Simulation summary

Within r2SCAN meta-GGA, ZrMn2FePt4 (I4/mmm) is found to have a maximum local moment m_max of 4.06 μ_B and an unsigned degree of spin polarisation at EF of 29 %.
Within r²SCAN+U, CsCoFeO4 (P312) is found to have a maximum local moment m_max of 3.55 μ_B, a saturation magnetization of 0.00 T and an energetic preference for ferromagnetism over the lowest-lying alternative ordering of -564 meV per magnetic atom.
TlNb(CN)3 (P-3m1) was studied in r2SCAN meta-GGA, where its maximum local moment m_max equals 0.48 μ_B, its saturation magnetization equals 0.00 T and its energetic preference for ferromagnetism over the lowest-lying alternative ordering equals -57 meV per magnetic atom.
Within r2SCAN meta-GGA, TcMnP (Pnma) is found to have a maximum local moment m_max of 3.75 μ_B, a saturation magnetization of 0.00 T, an unsigned degree of spin polarisation at EF of 0.0 % and an energetic preference for ferromagnetism over the lowest-lying alternative ordering of -104 meV per magnetic atom.